Calculated properties

Within GGA-PBE, CoMnNi2(110) [Pmmm, no. 47] (6.2 Å thick) is found to have an electron work function of 4.72 eV.